DFT results

DFT (r2SCAN) predicts that TiRh2Al5 [Cm] (+1.6% uniaxial strain along [001], other dimensions held) has a density of states within about 0.2 eV of the Fermi level of 0.490 states/eV per atom, an energy relative to the unstrained cell of 2.829 meV/atom and a uniaxial stress, positive in tension of 3.692 GPa.
hybrid DFT (HSE06) predicts that Cs2NaTa3O9 [P-3m1] has a calculated smallest direct gap of 3.294 eV.
HSE06+D3(BJ) gives InBrF [C2/m] a calculated band gap of 3.0 eV.
HSE06+D3(BJ) predicts that TiBr2I2 [Cmmm] has a calculated band gap of 1.2 eV.
SOGGA gives TiAu2 intermetallic [I4/mmm] a magnetic moment of 0.1 μB per atom.
DFT (PBEsol) predicts that Zn4SnTe4Se [Cm] has an electron effective mass of 0.67 electron masses.
DFT (PBEsol) gives V2Pd3Au3 intermetallic [Fmmm] a magnetic moment of 0.6 μB per atom.
WC gives FeCoAl intermetallic [I4mm] an orbital moment of the most magnetic element of 0.059 μB.
GLLB-SC predicts that In2Al4As5Sb [P3m1] has a calculated smallest direct gap of 1.001 eV.
MACE-MPA-0 (machine-learned potential) gives MoCrIr6 [P4/mmm] a shear modulus (Hill average) of 230.3 GPa, a Young's modulus (Hill average) of 564.8 GPa, an elastic constant C11 of 674.3 GPa, an elastic constant C12 of 144.3 GPa, an elastic constant C13 of 215.3 GPa and an elastic constant C33 of 593.4 GPa.
BLYP predicts that LaTlSeTe [R3m] (remark: without LO-TO splitting) has a highest zone-center phonon of 133 cm⁻¹.
PET-OMAD-S+D3(BJ) (machine-learned potential) predicts that HgCd2S2Se [R3m] has a bulk modulus of 62 GPa.